DFT results

Calculations on a (010)-oriented MnCoSn surface (Cmcm, #63) with r²SCAN yield a work function of 3.9 eV.

Calculations on the (0001) surface of MgZrIrGa (P-3) with r²SCAN yield a work function of 3.4 eV.